Calculated properties

1. YMnCrSi$_{2}$ (space group No. 119), neutral yttrium on the chromium site (Y$_{Cr}$), 25-atom cell: DFT (r2SCAN) mean outward shift of the defect site's first shell of neighbours 0.182 Å, largest shift of a host atom 0.184 Å
2. YHf2N3 (space group Immm), neutral Hf-on-Y antisite, 30-atom cell: DFT (r2SCAN) mean outward shift of the defect site's first shell of neighbours -0.084 Å, largest shift of a host atom 0.086 Å
3. MgZn$_{5}$S$_{5}$Te (space group No. 156), neutral sulfur on the tellurium site (S$_{Te}$), 48-atom cell: hybrid DFT (HSE06) mean outward shift of the defect site's first shell of neighbours -0.213 Å, largest shift of a host atom 0.313 Å
4. FePt2Ni (space group P4/mmm), neutral Fe-on-Pt antisite, 32-atom cell: DFT (r2SCAN) mean outward shift of the defect site's first shell of neighbours -0.034 Å, largest shift of a host atom 0.048 Å
5. BaMg2S3 (space group Immm), neutral S-on-Mg antisite, 30-atom cell: DFT (r2SCAN) mean outward shift of the defect site's first shell of neighbours 0.076 Å, largest shift of a host atom 0.278 Å
6. MoPt5 (space group P-62m), neutral Pt vacancy (next to 2 Mo and 10 Pt), 36-atom cell: DFT (r2SCAN) mean outward shift of the defect site's first shell of neighbours -0.070 Å, largest shift of a host atom 0.126 Å
7. YbOs2 (space group P63/mmc), neutral Os vacancy (6-fold site), 36-atom cell: DFT (r2SCAN) mean outward shift of the defect site's first shell of neighbours 0.003 Å, largest shift of a host atom 0.043 Å
8. Li$_{4}$Sr$_{3}$Si$_{2}$N$_{6}$ (space group No. 12), neutral vacant lithium site (Va$_{Li}$), 45-atom cell: DFT (r2SCAN) mean outward shift of the defect site's first shell of neighbours -0.004 Å, largest shift of a host atom 0.682 Å
9. Sb$_{2}$SnSe$_{5}$ (space group No. 1), neutral vacant selenium site (Va$_{Se}$) (site 2 of 5), 32-atom cell: r2SCAN+D3(BJ) mean outward shift of the defect site's first shell of neighbours -0.370 Å, largest shift of a host atom 0.709 Å
10. HfFeGe (space group No. 129), neutral vacant germanium site (Va$_{Ge}$), 24-atom cell: DFT (r2SCAN) mean outward shift of the defect site's first shell of neighbours -0.281 Å, largest shift of a host atom 0.459 Å
11. Sr$_{2}$MgAu$_{3}$Ga$_{4}$ (space group No. 115), neutral vacant gold site (Va$_{Au}$) (5-fold site), 30-atom cell: DFT (PBEsol) mean outward shift of the defect site's first shell of neighbours -0.196 Å, largest shift of a host atom 0.298 Å
12. Hf$_{2}$Ti$_{2}$S$_{5}$Se$_{3}$ (space group No. 6), neutral vacant sulfur site (Va$_{S}$) (site 4 of 5), 24-atom cell: r2SCAN+D3(BJ) mean outward shift of the defect site's first shell of neighbours 0.091 Å, largest shift of a host atom 0.140 Å
13. Mo3ReS5Se3 (space group Cm), neutral vacancy on the S sublattice (site 1 of 5), cell size N_atoms = 24: r2SCAN+rVV10 mean outward shift of the defect site's first shell of neighbours -0.016 Å
14. half-Heusler ErPtSb, neutral vacant antimony site (Va$_{Sb}$), 24-atom cell: DFT (PBEsol) mean outward shift of the defect site's first shell of neighbours 0.136 Å, largest shift of a host atom 0.136 Å
15. PtPd3Te8 (space group C2/m), neutral Pt-on-Pd antisite (site 2 of 2), 36-atom cell: DFT (r2SCAN) mean outward shift of the defect site's first shell of neighbours -0.021 Å, largest shift of a host atom 0.040 Å
16. ScSb (space group P63/mmc), neutral Sc-on-Sb antisite (site 2 of 2), 32-atom cell: DFT (r2SCAN) mean outward shift of the defect site's first shell of neighbours 0.212 Å, largest shift of a host atom 0.217 Å